formula & space group & case & method & remark & result \\
\hline
Ca2 N4 Se1 Sr6 & No. 160 & +1.6% (0001) biaxial strain & r2SCAN & - & lowest zone-center optical phonon frequency (negative if imaginary) 62.04 cm^-1 \\
Bi2O2Te & I4/mmm & - & r2SCAN & - & lowest zone-center optical phonon frequency (negative if imaginary) 20.55 cm^-1 \\
IrCoGeSi & Pmn21 & - & PBEsol & - & lowest zone-center optical phonon frequency (negative if imaginary) 88.04 cm^-1 \\
Sc1 Se2 Y1 & No. 123 & - & HSE06 & - & lowest zone-center optical phonon frequency (negative if imaginary) 48.06 cm^-1 \\
Fe1 In1 Rh2 & No. 123 & under an applied pressure of 3 GPa & SevenNet-l3i5 (machine-learned potential) & doubtful: it relaxed to a cell whose proportions differ from the given one's by over 8% & lowest zone-center optical phonon frequency (negative if imaginary) 29.30 cm^-1 \\
A15 V3Au & - & (001) biaxial strain, ε_∥ = +2.4%, ε_⊥ = 0 & PBEsol & - & lowest zone-center optical phonon frequency (negative if imaginary) 73.03 cm^-1 \\
Au1 Ni3 & No. 221 & constrained to the AuCu3 lattice & HISS & - & lowest zone-center optical phonon frequency (negative if imaginary) 135.6 cm^-1 \\
Au2Ni3Sn2 & R-3m & - & PBEsol & - & lowest zone-center optical phonon frequency (negative if imaginary) 65.22 cm^-1; basal-plane ρ_e-ph at room temperature 10.22 uOhm cm; ρ_c (phonon-limited, 300 K) 18.30 uOhm cm; electron-phonon coupling constant λ 0.302; mean free path of electrons at room temperature 8.868 nm \\
Cd3 Se1 Sn2 Te4 & No. 107 & - & r2SCAN & - & lowest zone-center optical phonon frequency (negative if imaginary) -53.41 cm^-1 \\
Ni1 Te1 & No. 166 & +1% strain applied along the [1-100] axis & r²SCAN+D3(BJ) & - & lowest zone-center optical phonon frequency (negative if imaginary) 80.47 cm^-1 \\
La1 Nb1 O8 Si2 & No. 82 & - & PBEsol & - & lowest zone-center optical phonon frequency (negative if imaginary) 90.34 cm^-1; mean high-frequency relative permittivity 5.086; average κ_L at room temperature 3.458 W/mK; basal-plane (⊥ c) lattice thermal conductivity at room temperature 4.100 W/mK; lattice thermal conductivity κ_L along c at room temperature 2.173 W/mK; isotopically pure lattice thermal conductivity κ_pure at room temperature, averaged over x, y and z 3.460 W/mK \\
Mg4 P6 S1 Sb12 & No. 217 & - & PBEsol & - & lowest zone-center optical phonon frequency (negative if imaginary) -56.87 cm^-1 \\
Cs3F2I & P-3m1 & - & r2SCAN & - & lowest zone-center optical phonon frequency (negative if imaginary) 38.96 cm^-1; mean high-frequency relative permittivity 2.589; direction-averaged n(0) 1.609; birefringence (n_e − n_o) 0.010 \\
Hg3 Se4 Te2 Zn3 & No. 8 & under an applied pressure of 0.5 GPa & PBEsol & - & lowest zone-center optical phonon frequency (negative if imaginary) 18.75 cm^-1 \\
Mo4 W5 & No. 164 & +3% shear deformation between [1-100] and [0001] & r2SCAN & - & lowest zone-center optical phonon frequency (negative if imaginary) 118.2 cm^-1 \\
Cr1 Pb2 & No. 139 & - & r2SCAN & not the ground state & lowest zone-center optical phonon frequency (negative if imaginary) 46.29 cm^-1 \\